Simulation summary

Formula & Symmetry & System & Functional & Remark & Isotropic part of the ²⁹Si hyperfine tensor [MHz] & ²⁹Si anisotropic HFCC A$_{aniso}$ (A∥ = A$_{iso}$ + 2A_aniso) [MHz] \\
\hline
diamond cubic Si & - & Al-vacancy complex ($\mathrm{Vac_{Si}}$–$\mathrm{Al_{Si}}$), charge -2, spin 1/2, about C2h symmetry, nucleus: Si with 4 Si at 2.35 to 2.36 Å, 3.98 Å from the atom with the most spin, mean of 4 alike & r2SCAN on HSE06 geometries & the isotropic part lacks core polarization & -8.59 & -2.38 \\
4H-SiC & P63mc & Cr on Si's site, 4H polytype, charge +1, spin 1/2, on the hexagonal site of Si, about C1 symmetry, nucleus: Si with 4 C at 1.88 to 1.91 Å, 3.1 Å from the atom with the most spin, mean of 3 alike & r2SCAN on HSE06 geometries & the isotropic part lacks core polarization & -19.5 & -1.15 \\
β-Si$_3$N$_4$ & - & N self-interstitial ($\mathrm{N_{i}}$), charge -2, spin 1/2, about C1 symmetry, nucleus: Si with 5 N at 1.76 to 1.86 Å, 1.76 Å from the atom with the most spin & HSE06 & this charge is never the stable one; the isotropic part lacks core polarization & 28.6 & -0.69 \\
alpha-quartz SiO$_2$ & - & Cr replacing Si ($\mathrm{Cr_{Si}}$), charge +1, spin 1/2, about C2 symmetry, nucleus: Si with 4 O at 1.59 to 1.69 Å, 3.15 Å from the atom with the most spin, mean of 2 alike & HSE06 & the isotropic part lacks core polarization & -11.3 & -1.15 \\